Simulation summary

formula & case & theory & product Ga-F bond length (new bond) [angstrom] \\
\hline
GaN(10-10) with coadsorbed NH2 (one on each surface Ga) and H (one on each surface N) & etch step *Ga + *NH2 + HF(g) → *Ga-F + NH3(g) (HF turning NH2 into NH3; once the site has reacted with 1 HF), 0.99 nm² cell & r2SCAN+rVV10 & 1.91 \\